Computed values

| formula | symmetry | method | remark | heat of formation [eV atom⁻¹] | observed |
|---|---|---|---|---|---|
| CeO2 | No. 136 | r2SCAN | doubtful: it includes the strain energy of another functional's geometry | -3.55 | CeO2 (Fm-3m): formation enthalpy -1089 kJ/mol (298 K) |